1. orthorhombic Rb2PdSe2 (space group Immm): r²SCAN lowest optical-branch frequency at the BZ center (negative for an imaginary mode) 53.70 cm-1, ε∞ (isotropic average) 5.666, long-wavelength index of refraction (isotropic average) 2.380
2. tetragonal MgPt6Sn (space group P4/mmm): HSE lowest optical-branch frequency at the BZ center (negative for an imaginary mode) 75.19 cm-1
3. rhombohedral BaMgTe2 (space group R-3m): HSE lowest optical-branch frequency at the BZ center (negative for an imaginary mode) 79.71 cm-1
4. In4SbP3 (space group Cm): GGA-PBEsol lowest optical-branch frequency at the BZ center (negative for an imaginary mode) 33.16 cm-1
5. V3Zn6Al2Ga (space group C2/m), at 6 GPa: GGA-PBEsol lowest optical-branch frequency at the BZ center (negative for an imaginary mode) 128.6 cm-1
6. monoclinic KRbIn2As2O (space group Cm), +2.25% shear strain between [010] and [100]: GGA-PBEsol lowest optical-branch frequency at the BZ center (negative for an imaginary mode) 64.43 cm-1
7. cubic RbMgRhH6 (space group F-43m): r²SCAN (remark: doubtful: two programs disagree under PBEsol) lowest optical-branch frequency at the BZ center (negative for an imaginary mode) -223.5 cm-1
8. L12 Pt3Cd, on the lattice of Pt3In: HISS+SOC lowest optical-branch frequency at the BZ center (negative for an imaginary mode) 118.7 cm-1
9. tetragonal Mg2NiAu4 (space group I4/mmm): HSE lowest optical-branch frequency at the BZ center (negative for an imaginary mode) 24.27 cm-1
10. cubic Be3ZnSe4 (space group P-43m): vdW-DF3-opt1 lowest optical-branch frequency at the BZ center (negative for an imaginary mode) 99.91 cm-1
11. cubic Rb2HgF6 (space group Fm-3m): vdW-DF-cx lowest optical-branch frequency at the BZ center (negative for an imaginary mode) 26.39 cm-1
12. cubic manganese hexafluorozirconate (space group Fm-3m), +1% biaxial strain in the (001) plane, other dimensions held: GGA-PBEsol lowest optical-branch frequency at the BZ center (negative for an imaginary mode) 45.25 cm-1
13. orthorhombic MgPtO3 (space group Cmcm): PET-OMAD-S (machine-learned potential) lowest optical-branch frequency at the BZ center (negative for an imaginary mode) 83.86 cm-1
14. GeTiO4 (space group Cc), +2% biaxial strain in the (100) plane: HSE12 lowest optical-branch frequency at the BZ center (negative for an imaginary mode) 19.83 cm-1
15. Pd4PtAg4 (space group I4/mmm), +2% uniaxial strain along [001], other dimensions held: r²SCAN lowest optical-branch frequency at the BZ center (negative for an imaginary mode) 94.19 cm-1
16. tetragonal ordered Mg0.5Hg0.5Te (space group P-4m2): GGA-PBEsol lowest optical-branch frequency at the BZ center (negative for an imaginary mode) 29.18 cm-1